SnVS3Se in Ima2, (001) biaxial strain, ε = -1% by PBEsol+DMFT -> maximum dynamically screened moment of a d shell in the paramagnetic state 0.840 Bohr magnetons, largest unscreened (instantaneous) d-shell local moment 1.915 Bohr magnetons, quasiparticle mass renormalization 1.774
magnesium cadmium zinc selenide (MgCd2ZnSe4) in P-42m by HSE -> calculated Eg 2.1 eV
LaRhP in P63/mmc by r²SCAN -> mean density of states in a window of roughly ±0.2 eV centred on EF 0.841 states/eV per atom, arithmetic mean of the Voigt and Reuss shear moduli 39.72 GPa, Young's modulus (Voigt–Reuss–Hill average) 107.5 GPa, single-crystal elastic constant C11 202.8 GPa, single-crystal elastic constant C12 128.7 GPa, single-crystal elastic constant C13 75.80 GPa
vanadium gallium carbide (V6Ga2C) in P4/mmm by PET-OMat-S (machine-learned potential) -> volume 13 Å³/atom
Ru2As2TeSe in P-1, at the lattice parameters of Fe2As2TeSe by GGA-PBEsol (remark: doubtful) -> mh* (harmonic average over directions) 0.469 m0
Ge2N2O in Cmc2_1 by HSE -> calculated Eg 4.5 eV
Sn4Si7C in Pm, (010) biaxial strain, ε = -2% by r²SCAN -> mean density of states in a window of roughly ±0.4 eV centred on EF 0.132 states/eV per atom, energy difference ΔE with respect to the unstrained lattice 8.999 meV/atom, average in-plane stress (σxx + σyy)/2 (tensile > 0) -3.163 GPa
intermetallic RhAgCu5Al in Pmm2 by GGA-PBEsol -> volume 13 Å³/atom
Tl4Cs4Te4SeS in P-1, -2.25% (001) biaxial strain, out-of-plane dimension fixed by DFT-LDA -> calculated Eg 0.0 eV
Sc2SiSe in Cmcm by r²SCAN -> formation energy per atom -1.4 eV atom⁻¹
Ga6N3As2Sb in Cm by PET-MAD-S 1.6 (machine-learned potential) -> incompressibility 95 GPa
intermetallic AuCu8 in I4/mmm by SevenNet-l3i5 (machine-learned potential) -> volume 13 Å³/atom